Computed values

At the r²SCAN level, an additional palladium atom in the amorphous Cu₅₀Ta₅₀ matrix (relaxed from the largest voids, mean over sites) (remark: a learned potential made the glass) shows a Bader charge of Pd at the saddle point of the lowest-barrier hop of -0.93 e, a Bader atomic volume of Pd at the saddle point of the lowest-barrier jump of 17.9 Å3, a μ(Pd) at the saddle point, lowest-barrier hop of 0 μB and a Pd nearest-neighbor distance in the transition state of the easiest hop of 2.43 angstrom.
According to r²SCAN, Pd on Nb's site in Nb in Im-3m has a net Bader charge of palladium of -1.37 e, a magnetic moment on the Pd atom of 0 μB, a V_rel of -3.8 Å3 and a minimum Pd-Nb distance of 2.87 angstrom.